Within DFT-r2SCAN, substitutional Zn on the Ga site at the P-core 30° Shockley partial in GaP in #216 (Burgers vector 1/6⟨112⟩, line along ⟨110⟩, glide plane (111), core structure: glide set, with its core atoms paired along the line, one defect per 15.4 Å of line) (remark: this method missed its lab check in Si; includes the potential of a charged line, which depends on the cell) is found to have a defect–dislocation binding energy at EF = EV + 0.29 eV, positive for attraction of 0.41 eV and a defect–dislocation binding energy at EF = EV + 1 eV, positive for attraction of 0.41 eV.
The Al-W pair (Al_In–W_In) in bixbyite In2O3 in #206 (charge +3, on the In site with 6 O at 2.13 to 2.23 Å, atom: Al with 5 O at 1.82 to 2.00 Å, part of the defect) was studied in PBEsol ΔSCF on r2SCAN geometries (remark: such values missed their lab check, which had only other elements), where its ΔEB(Al 2p) relative to Al_In (q = 0) equals 0.95 eV.
Within RPBE//rev-vdW-DF2, the reaction Ru(C6H6)(chd)(g) + 6 NH3(g) → Ru(s) + C6H6(g) + 6 HCN(g) + 10 H2(g) (chd: 1,3-cyclohexadiene) (remark: this method missed its lab check, putting depositions too far uphill) is found to have a ZPE-uncorrected reaction energy (electronic energies only) of 10.87 eV, a ΔG_rxn (200 °C, each gas at 1 bar) of 2.06 eV, a ΔG_rxn (300 °C, each gas at 1 bar) of 0.71 eV and a ΔG_rxn (400 °C, each gas at 1 bar) of -0.67 eV.
Within transition-state theory on RPBE//r2SCAN+rVV10, the reaction Ga(CH3)2* → GaCH3* + CH3* (decomposition of an adsorbed fragment; the group's CH3 moves to a surface Ge atom that is three or more bonds from its site, and its Ga atom bonds to a surface Ge atom that is two bonds from its site) at the two atoms of one dimer (Ge-Ga(CH3)2 and Ge-CH3) on otherwise clean Ge(001)-2×1 (2.56 nm² cell) (remark: r2SCAN+rVV10 missed its lab check on barriers; may be too high, as neighbouring dimers tilt alike at a saddle) is found to have a log10 k (k in s⁻¹) at 300 °C of 7.0, a log10 k (k in s⁻¹) at 400 °C of 7.8 and a log10 k (k in s⁻¹) at 500 °C of 8.3.
An N atom (in C6H16N2Ti; bonded to 2 C and Ti; one of 2 alike) of the adsorbed product of the step O-H* + O-Ti(NEtMe)3* → (O)2Ti(NEtMe)2* + HNEtMe (earlier: Ti(NEtMe)4 binds at O-H and loses NEtMe as HNEtMe) on OH-terminated anatase TiO2(001) (4.7 terminal OH nm⁻²) (0.78 nm⁻² coverage) was studied in HSE06 ΔSCF on r2SCAN+rVV10 geometries (remark: not checked against measurements; the real surface's full reconstruction is left out; the product may have lower forms), where its core-level N 1s binding-energy shift (relative to N bonded to 2 C and Ti in gaseous Ti(NEtMe)4) equals 0.47 eV.
Within DFT-r2SCAN, Mg on Hf's site next to Y on Hf's site in HfZrO4 in Pc (polar orthorhombic phase, Hf and Zr in alternate (001) planes, charge -1) is found to have a Bader atomic charge at a single O site (distance to defect centre: 2.9 Å) of -0.79 e, a Bader atomic charge at a single Zr site (distance to defect centre: 3.0 Å) of 2.65 e, a q_Bader(O) averaged over 2 atoms 3.1 Å from the defect center of -1.36 e, a Bader atomic charge at a single O site (distance to defect centre: 3.7 Å) of -1.33 e, a Bader atomic charge at a single O site (distance to defect centre: 3.8 Å) of -1.38 e and a q_Bader(O) averaged over 2 atoms 3.9 Å from the defect center of -1.35 e.
Within PBEsol on HSE06 geometries, Re substituting for Ga in GaN (charge +3, spin 1/2, about Cs symmetry, nucleus: Re with 4 N at 1.86 to 1.88 Å, part of the defect and with the most spin) (remark: transition-metal guests' couplings missed their lab check; the orbital term is left out, and may be large) is found to have an anisotropic ¹⁸⁷Re hyperfine constant b (A∥ = a + 2b) of -187 MHz.
An O atom (bonded to 1 In and 3 Zn; 3.87 Å from the defect) at interstitial H (charge +1; as a hydroxyl; nearest metals Zn at 2.3 Å, Zn at 2.4 Å, Zn at 2.5 Å, Zn at 2.6 Å and In at 2.8 Å) in amorphous oxide with a metal composition of In:Ga:Zn = 1:3:6 was studied in HSE06 on r2SCAN geometries (remark: such values missed their lab check; a learned potential made the glass; includes a lasting rearrangement of the glass; the sign means little, as η is near 1), where its electric quadrupole coupling constant C_Q of the O-17 nucleus equals -1.94 MHz.
Within rev-vdW-DF2, the reaction SiH3N(CH3)2* → SiH2N(CH3)2* + H* on Si-terminated PtSi(011) (axes b < a < c) precovered with 3.8 PF3 per nm² (surface cell area 1.58 nm²) (remark: counts from the reactant's rearranged layer) is found to have a Si-H bond length in the transition state (breaking bond) of 1.71 angstrom, a magnitude of the imaginary frequency at the transition state in the rigid-slab approximation of 135 cm-1, a q_ads(TS), net Bader charge of 0.19 e and a ΔZPE‡ (forward) of -0.05 eV.
The Sc-vacancy pair (Sc_Hf–V_O) in HfO2 in #29 (lowest formation energy configuration for each q) was studied in DFT-HSE06 (remark: not checked against measurements), where its formation enthalpy change ΔHf of the defect (q = -1, EF = E_VBM) at -1.5% hydrostatic volumetric strain equals -34 meV, its formation enthalpy change ΔHf of the defect (q = -1, EF = E_VBM) at +1.5% hydrostatic volumetric strain equals 30 meV, its E_form(ε_biax = -2%) − E_form(ε_biax = 0), (001) plane, q = -1, EF = EV equals -86 meV, its E_form(ε_biax = +2%) − E_form(ε_biax = 0), (001) plane, q = -1, EF = EV equals 14 meV, its ΔE^f (q = -1, EF = Ev, σ ∥ [100], ε = -1%) equals -32 meV and its ΔE^f (q = -1, EF = Ev, σ ∥ [100], ε = +1%) equals 26 meV.
Within B3LYP-D4/C-PCM, the third transition state in the aqueous cleavage of the Si-P bond of Si(OH)3-PH2 (a cluster model of phosphorus-doped silicon) by F⁻ (3 further explicit waters, etchant at 1 mol/L, associative path; at this point: H transfer) is found to have a Si-P bond distance (bond to the leaving group) of 3.969 angstrom and an abs(ν_imag) of 1106 cm-1.
Within DFT-HSE06, the Al-Se pair (Al_Si–Se_Si) in Si (charge 0, spin 1/2, about C3v symmetry, nucleus: Si with 3 Si at 2.34 Å and 1 Se at 2.50 Å, with the most spin, mean of 3 alike) (remark: probably depends on the cell's size) is found to have a Voronoi spin population of the atom of 0.120 electrons, a s-orbital spin population in the atom's PAW sphere of 0.004 electrons, a local p-channel spin population (PAW-sphere projection) of 0.040 electrons and an integrated d spin density inside the atomic PAW sphere of 0.001 electrons.
Within B3LYP-D4/C-PCM, the first transition state in the aqueous cleavage of the Sc-O bond of Sc(OH)2(H2O)-OSi(OH)3 (a cluster model of a silicate of Sc) by HF2⁻ (3 further explicit waters, etchant at 1 mol/L, a path on which the metal first binds the new group; at this point: Sc-F forms) is found to have a Sc-O bond distance (bond to the leaving group) of 1.997 angstrom, an abs(ν_imag) of 109 cm-1, a forming Sc–F bond distance of 2.604 angstrom and an angle between the incoming and leaving groups at the reaction center of 81 degrees.
Within optB88-vdW//rev-vdW-DF2, the elementary step *Co(tmeda)Cl2 + *AlCl3 → *Co(tmeda)Cl + *AlCl4 on CoAl(110) (Al/Co-terminated) (tmeda: tetramethylethylenediamine) (remark: the same calculation in rev-vdW-DF2 missed its lab check; the program warned about an electronic state; a lower minimum lies just before the saddle; only an estimate, as no saddle converged; further bonds break past the saddle) is found to have an activation barrier from reactants adsorbed at infinite separation of 0.38 eV.
Within PBEsol ΔSCF on r2SCAN geometries, an O atom (bonded to 3 Zr at 2.10 to 2.17 Å; 3.0 Å into the amorphous ZrO2 from the electrode's outer plane) in a stack of Pt(111)/a-ZrO2/Pt(111) (remark: atoms' shifts narrowly missed their lab check; one small model of the interface; the oxide's binding energies are probably too high) is found to have an O 1s core-electron binding energy (CEBE) from the Fermi level, with one-line calibration to experiment of 529.60 eV.
The C–vacancy complex in Au in #225 (nearest neighbors of C: 5 Au) was studied in DFT-r2SCAN (remark: rough, from a coarse k-mesh), where its relaxation volume equals 2.8 Å³.
An O atom (bonded to 1 In, 1 Ga and 1 Zn; 2.57 Å from the defect) at an O vacancy (charge 0; the missing O was bonded to 1 In, 1 Ga and 1 Zn; nearest metals Zn at 1.5 Å, In at 1.6 Å, Ga at 2.6 Å, Ga at 3.3 Å and In at 3.7 Å) in amorphous InGaZnO4 (cooled at 3 K/ps) was studied in HSE06 on r2SCAN geometries (remark: such values missed their lab check; a learned potential made the glass), where its electric quadrupole coupling constant C_Q of the O-17 nucleus equals 3.45 MHz.
Within DD-r2SCAN, Bi substituting for Ga in β-Ga2O3 in #12 (6-fold O-coordinated Ga site, mean distance 2.00 Å, total magnetic moment 0 μB for q = +2 and 1 μB for q = +1) (remark: such values missed their lab check) is found to have a vertical luminescence energy for conduction-band electron capture, initial defect charge +2 of 1.47 eV and a vertical defect-to-conduction-band transition energy, initial charge +1 of 4.10 eV.
the gas-phase dissociative electron attachment e⁻ + PMe2(NEtMe) → PMe(NEtMe)⁻ + CH3 was studied in ωB97M-V//ωB97X-D3(BJ) (remark: not checked against measurements), where its thermochemical threshold Eth(0 K) equals 2.49 eV.
A Zn atom (bonded to 4 O; 3.97 Å from the defect) at interstitial H (charge +1; as a hydroxyl; nearest metals Zn at 2.4 Å, Ga at 2.5 Å, Zn at 2.6 Å, Zn at 2.6 Å and Zn at 2.8 Å) in amorphous Ga-Zn oxide (Ga:Zn = 1:5) was studied in HSE06 on r2SCAN geometries (remark: such values missed their lab check; a learned potential made the glass; includes a lasting rearrangement of the glass), where its ⁶⁷Zn quadrupole coupling C_Q (eQV_zz/h) equals 27.8 MHz.
Within rev-vdW-DF2//r2SCAN+rVV10, the removal of one surface atom as MgCl2(g) on MgO(111) (hydroxylated, initial bridging OH: 13.1 nm⁻², HCl adsorbed: 2.2 nm⁻²) (0.92 nm² surface cell) (remark: not checked against measurements; an upper bound) is found to have an energy required for removal at the least strongly held site found, any ligands being taken from the surface of 4.57 eV.
Within rev-vdW-DF2, the reaction Ti(N(CH3)2)3(Cp)* → Ti(N(CH3)2)2(Cp)* + N(CH3)2* on Si-terminated C54-TiSi2(111) precovered with 8.8 Si per nm² (surface cell area 1.82 nm²) (remark: this method missed its lab check on clean surfaces' barriers; the surface itself rearranges; the search may have missed a lower arrangement of the layer) is found to have a forward activation barrier from the adsorbed reactant of 0.58 eV, an apparent activation energy relative to the gas-phase reactant of -0.90 eV and a transition-state destabilization relative to the clean surface, both energies referenced to the gas (positive = less stable) of -0.40 eV.
interstitial O near the interface of Al2O3 on cation-terminated In0.5Ga0.5As(001) (3.0 Å into the In0.5Ga0.5As from interface 2, the lower cation-terminated (001) face of In0.5Ga0.5As against Al2O3, bonded to 1 As + 1 Ga at charge 0, bonded to 2 Al + 1 Ga at charge -2) was studied in TASK (remark: one site in one model; its depth differs with its charge; the same calculation in HSE06 missed its lab check), where its 0/-2 trap level above the In0.5Ga0.5As valence band edge equals 0.67 eV.
Within r2SCAN+rVV10, the band of the symmetric Ti-Cl stretch of Cl bonded to Rh and Ti (mixed with the Rh-Cl stretch of Cl bonded to Rh and Ti; one mode per cell) at the reacting site after the step TiCl4 → TiCl3* + Cl* on bare Rh(111) (1.0 nm² cell) (remark: the product may have lower forms) is found to have an avg. bond length (stretching bonds) of 2.321 angstrom, a Cartesian harmonic force constant k coupling the two atoms along their bond of 7.4 eV/Å² and a contribution of the assigned motion to the band of 67 %.
the dissociation of Ir(CH2CHCH2)3* into Ir(CH2CHCH2)2* and CH2CHCH2* on the Ir(111) surface precovered with CH2CHCH2 at 3.1 nm⁻² (surface cell area 1.61 nm²) was studied in harmonic transition-state theory on optB88-vdW//rev-vdW-DF2 (remark: the same calculation in rev-vdW-DF2 missed its lab check on clean surfaces' barriers; any barrier to entering the layer is left out; may be too fast, as any rise to the separated fragments isn't counted), where its log10(reaction probability per collision from the gas) at 300 °C, site blocking by the layer ignored equals -1.4.
The ligand transfer F* + SiCl3(CH3) → Cl* + SiFCl2(CH3), which hands Cl to a top Al atom (originally bonded to 4 F and 2 O) on amorphous AlOF (1.39 nm² surface cell) was studied in transition-state theory on ωB97M-V//r2SCAN+rVV10 (remark: r2SCAN+rVV10 missed its lab check on barriers; one site of one small amorphous model; the barrier may be largely the molecule's release from another site; the starting site has a lower form), where its log10 of the rate per vacant site in s⁻¹ for barrier crossing from the gas phase, 1 Torr and 150 °C equals -4.8, its log10 of the rate per vacant site in s⁻¹ for barrier crossing from the gas phase, 1 Torr and 250 °C equals -3.8, its log10 of the rate per vacant site in s⁻¹ for barrier crossing from the gas phase, 1 Torr and 350 °C equals -3.1, its log10 of the rate constant (s⁻¹) from the adsorbed state at 150 °C equals -0.1, its log10 of the rate constant (s⁻¹) from the adsorbed state at 250 °C equals 2.2 and its log10 of the rate constant (s⁻¹) from the adsorbed state at 350 °C equals 3.8.
Within r2SCAN ΔSCF on r2SCAN+rVV10 geometries, a surface Al atom (bonded to 3 O, and to N of the adsorbate; 0.4 Å above the adsorbate-free surface's top heavy atom; Al-O 1.73 to 1.75 Å, Al-adsorbate N 1.94 Å) beside intact adsorbed Ta(NMe2)5 on clean α-Al2O3(0001) surface (0.73 nm⁻² coverage) (remark: its lab check passed, but had no case like this; partly dissociated, with a bond stretched by over 18%; at best metastable, as a reacted form is lower) is found to have an Al 2p3/2 binding energy shift relative to the substrate peak of -1.06 eV, a ΔBE_initial(Al 2p3/2) vs. substrate peak of -1.19 eV and a screening component of the substrate-referenced aluminum 2p3/2 binding-energy shift of 0.13 eV.
Ga–O bond cleavage in Ga(OH)F(H2O)-OGa(OH)2(H2O) (a cluster model of Ga2O3) by H2O2 in aqueous solution with the reagent's O–O bond left intact (3 additional explicit water molecules, 1 M etchant, pathway in which the metal first binds the incoming group) was studied in ωB97M-V/C-PCM//B3LYP-D4 (remark: this method missed its lab check; the change with temperature is unreliable; the metal has fewer neighbors than in many solids, so may react far more easily than its film; the metal may hold too few waters; ωB97M-V's barriers on metals are below measured ones; forms with a further bridge, which can be much lower, were left out), where its log10 of the pseudo-first-order Eyring rate constant per bond in s⁻¹ at 80 °C and 1 mol/L etchant equals 6.3.
the reaction W(cyclo[CCHCHCHCHCH])* → W* + cyclo[CCHCHCHCHCH]* on Si-terminated tetragonal WSi2(112) precovered with 14.5 Si per nm² (surface cell area 1.24 nm²) was studied in RPBE//rev-vdW-DF2 (remark: the surface itself rearranges; the layer rearranges into a higher form than its reference, and a lower one may exist; the search may have missed a lower arrangement of the layer), where its forward activation barrier from the adsorbed reactant equals 0.49 eV.
Within DFT (LDA), Hf0.5Zr0.5O2:(Y,F) in the polar Pca2₁ phase, 12.5% cation-site Y and 6.25% anion-site F (unstressed, disorder represented by a single Hf14Zr14Y4O60F4 quasirandom cell) (remark: not checked against measurements) is found to have an average ion-clamped dielectric constant ε∞ of 5.05.
the reaction cyclo[CCCCHCH]* → CCHCHCC* on Al-terminated D023-ZrAl3(110) was studied in harmonic transition-state theory on rev-vdW-DF2 (remark: this method missed its lab check on barriers), where its base-10 logarithm of the forward reaction rate constant in s⁻¹ at 200 °C equals 3.8, its base-10 logarithm of the forward reaction rate constant in s⁻¹ at 300 °C equals 5.5, its base-10 logarithm of the forward reaction rate constant in s⁻¹ at 400 °C equals 6.6 and its log10(k_rev/s⁻¹) at 300 °C equals 6.8.
Within DFT-r2SCAN, cleavage on the (0001) plane of TiB2 in P6/mmm (AlB2-type structure, cut between atomic planes 1.61 Å apart, with Ti outermost on one side and B on the other) is found to have a surface broken bond density Db of 75.7 per nm² and a constrained (uniaxial-strain) modulus M normal to the plane of 468 GPa.